formula & symmetry & case & functional & remark & result \\
\hline
In2Te5 & C2/m & sheet, 3 layers & r2SCAN+D3(BJ) & - & E_vac − E_VBM 5.11 eV \\
Hf2WIrO8 & Cmmm & neutral vacancy on the hafnium sublattice, 24 atoms per supercell & HSE & doubtful & theoretical largest energy gap near the Fermi level 1.076 eV \\
RbHS & R3m & (11-20) facet, 10.3 Å thick & optB86b-vdW & - & theoretical minimum direct band gap 2.731 eV \\
GaAl2As3 & Pmn21 & (100) facet, 8.0 Å thick & r²SCAN & - & surface energy per unit area 0.80 J/m2 \\
Hf4VC5 & I4/mmm & - & PET-MAD-S 1.6 (machine-learned potential) & - & modulus of rigidity (Hill average) 169.2 GPa; VRH Young's modulus 408.1 GPa; C11 457.6 GPa; C12 154.8 GPa; C13 86.38 GPa; C33 511.9 GPa \\
Sc10FeRu & P-1 & - & HSE & - & average volume per atom 22.1 A^3/atom \\
TaPt5 & Cmmm & (010) facet, 17.7 Å thick & HSE & - & DOS within ~0.2 eV of EF 0.516 states/eV per atom \\
D019 Co3Pt & P63/mmc & neutral C interstitial, 24-atom cell & r²SCAN & - & DOS within ~0.4 eV of EF 0.723 states/eV per atom; spin polarization near the Fermi level -62.59 %; total magnetization of the cell 34.35 μB; largest local spin magnetic moment μ_spin 1.992 μB \\